| Formula | Space group | Method | Result |
|---|---|---|---|
| hexagonal lanthanum monotelluride | #194 | r2SCAN+rVV10 | DOS at EF 0.63 per eV per atom |
| monoclinic CoMg2Na3O6 | #12 | r2SCAN+U | absolute value of the nuclear quadrupole coupling constant of cobalt 177 MHz; max. NQR freq. (Co) 37.8 MHz |
| monoclinic Ag2Au | #12 | DFT (r2SCAN) | avg. Im ε_inter for λ from 800 to 2500 nm 20 |
| trigonal BiPtSe | #156 | DFT (r2SCAN) | product of resistivity and electron mean free path along the least favourable axis 19.1 ×10⁻¹⁶ Ω m² |
| Ga2TeSeS | Cc | r2SCAN+rVV10 | K/G 1.74; P-wave velocity VP 3.55 km/s; transverse sound velocity 2.03 km/s; Debye sound velocity vD 2.25 km/s; Debye temp. 227 K; minimum lattice thermal conductivity κ_min 0.48 W/mK |
| FeRuAlSi | F-43m | DFT (r2SCAN) | interband part of Im ε(ω) at a photon energy of 3 eV 14; interband part of Im ε(ω) at a photon energy of 5 eV 6.4 |
| La3ZnN | Pm-3m | r2SCAN+rVV10 | spectral reflectance R(λ) at 450 nm 53 %; spectral reflectance R(λ) at 550 nm 58 %; spectral reflectance R(λ) at 633 nm 62 %; spectral reflectance R(λ) at 650 nm 62 % |
| NaRhF4 | P21/c | DFT (r2SCAN) | E_hull 0.0 meV per atom; cohesive energy 3.91 eV/atom; theoretical density 4.36 g/cc |
| monoclinic indium manganite | #11 | r2SCAN+U shifted to the HSE06 gap | refractive index at 589 nm in a direction 9° from the a axis 2.05; n (λ = 589 nm, E nearly ⊥ ab) 2.28; refractive index along the b axis at 589 nm 2.47 |
| monoclinic Se8Sn2Zr3 | #12 | r2SCAN+rVV10 | incompressibility 41 GPa |
| orthorhombic F4K3Tl | #38 | DFT (r2SCAN) | calculated derivative of the smallest direct gap with respect to ln V 0.76 eV; bulk modulus (K) 34.2 GPa |
| orthorhombic Ga4Mg2Zn3 | #69 | DFT (r2SCAN) | shortest Zn–Zn bond length 2.55 Å; shortest Ga–Ga bond length 2.59 Å; first-neighbor distance r(Mg–Zn) 3.02 Å |